DFT results

formula, symmetry, system, theory, theoretical band-gap energy [eV]
InGaSbAs, Pmm2, -, HSE06, 0.23
MnHgTe2, R-3m, spins up-up-down-down, SCAN+rVV10, 0.00
Zr3Ta3In2, I4mm, on the lattice of Ta3Nb3In2, HSE06, 0.00
SmKO2, R-3m, -, HSE06, 0.00
C4H6N4O3S2, P-1, under an applied pressure of 2 GPa, HISS, 4.85
In3MnSr, Pm-3m, -, PBEsol, 0.00
C22H19NOSe, P1, under an applied pressure of 2 GPa, PBEsol+D3, 1.91
C18H22Al2O4Se2, P-1, under an applied pressure of 4 GPa, HSE06+D3, 4.45